{"compound": "ordered Ga0.8Al0.1In0.1As", "space_group": "P-4, tetragonal", "method": "PBE+D3(BJ)", "remark": "doubtful: it includes the strain energy of another functional's geometry", "enthalpy of mixing ΔH_mix from the I-4 end members Ga4AlAs5 and Ga4InAs5 [meV per atom]": 2.429}